DFT results

## dissociation of WO((CH3)3CN)* into W((CH3)3CN)* and O* on the W(110) surface
rev-vdW-DF2 results
remark: the saddle has no imaginary mode on a rigid slab; the barrier may be too low, as DFT didn't follow the whole path
tungsten-oxygen distance in the activated complex (bond being broken): 3.18 Å
net Bader charge of the adsorbate at the transition state: -1.93 e
ΔZPE‡ (forward): -0.03 eV